DFT results

Compound & System & Theory & Remark & Length of the O-O bond [angstrom] & Highest harmonic wavenumber of the defect with the host atoms frozen [cm^-1] & ⟨q$_{Bader}$⟩ of those O atoms [e] \\
\hline
interstitial molecular O$_2$ in amorphous InGaZnO$_4$ quenched at 270 K/ps & charge 0, O$_2$ molecule with spin multiplicity 3, neither oxygen atom bound to a metal & DFT-r2SCAN & a learned potential made the glass & 1.205 & 1598 & -0.03 \\